First-principles data

1. isolated Ge adatom on Cu(100): transition-state theory on RPBE with r²SCAN+rVV10's prefactor (remark: the same calculation in r2SCAN+rVV10 missed its lab check on barriers; the prefactor is assumed, and may be tenfold off) rate per path of exchange with a surface atom (25 °C) 58 s⁻¹, rate per path of exchange with a surface atom (100 °C) 8700 s⁻¹, rate per path of exchange with a surface atom (250 °C) 2.6e+06 s⁻¹, rate per path of exchange with a surface atom (400 °C) 6.2e+07 s⁻¹
2. isolated Pt adatom on Mo(100): transition-state theory on r²SCAN+rVV10 with PBEsol's prefactor (remark: this method missed its lab check on barriers; probably depends on the cell's size; the slab's magnetism may be an artefact; the prefactor is assumed, and may be tenfold off) rate per path of exchange with a surface atom (25 °C) 5.9e-07 s⁻¹, rate per path of exchange with a surface atom (100 °C) 0.0032 s⁻¹, rate per path of exchange with a surface atom (250 °C) 57 s⁻¹, rate per path of exchange with a surface atom (400 °C) 13000 s⁻¹
3. a single Ni adatom on Au(100): transition-state theory on PBEsol with r²SCAN+rVV10's prefactor (remark: the same calculation in r2SCAN+rVV10 missed its lab check on barriers; the prefactor is assumed, and may be tenfold off) rate per path of exchange with a surface atom (25 °C) 2.8e+08 s⁻¹, rate per path of exchange with a surface atom (100 °C) 2e+09 s⁻¹, rate per path of exchange with a surface atom (250 °C) 1.8e+10 s⁻¹, rate per path of exchange with a surface atom (400 °C) 6.2e+10 s⁻¹